Computed values

According to r²SCAN, Cu1 Ho3 Si2 (Pnma) has a volume of 21.8 Å³/atom.
According to r²SCAN, HfMn6Ge6 (P6/mmm) has a volume of 14.1 Å³/atom.